{"compound": "MnTe", "space_group": "P4/nmm, no. 129", "method": "r²SCAN", "energy of formation [eV per atom]": -0.61, "experimental value": "MnTe (NiAs type, P63/mmc): formation enthalpy -111.3 kJ/mol"}
{"compound": "U2PbO4Cl4", "space_group": "C2/m, no. 12", "method": "r²SCAN+rVV10", "density [g/cm³]": 6.16, "energy above competing phases [meV/atom]": 26, "cohesive energy [eV/atom]": 5.51}